Computed values

Calculations on cubic zirconia(111) deposited on trigonal SrMg2N2(0001) with r²SCAN+rVV10 with HSE06 band edges yield a valence band discontinuity ΔEv (positive if higher in ZrO2) of -2.89 eV and a conduction band discontinuity ΔEc (positive if higher in ZrO2) of -0.84 eV.
Calculations on wurtz-stannite copper zinc silicon sulfide (110) deposited on tetragonal CdZnTe2(001) [zincblende (100)] with r²SCAN+rVV10 with HSE06 band edges yield a valence band discontinuity ΔEv (positive if higher in Cu2ZnSiS4) of -0.45 eV and a conduction band discontinuity ΔEc (positive if higher in Cu2ZnSiS4) of 0.72 eV.
Calculations on cubic scandium nitride (100) deposited on trigonal cadmium metaarsenate (10-10) with r²SCAN+rVV10 with HSE06 band edges yield a valence band discontinuity ΔEv (positive if higher in ScN) of 4.78 eV and a conduction band discontinuity ΔEc (positive if higher in ScN) of 1.48 eV.
Calculations on tetragonal Na2HgO2(001) deposited on α-Bi2Ti4O11(100) with r²SCAN+rVV10 with HSE06 band edges yield a valence band discontinuity ΔEv (positive if higher in Na2HgO2) of 1.31 eV and a conduction band discontinuity ΔEc (positive if higher in Na2HgO2) of 0.55 eV.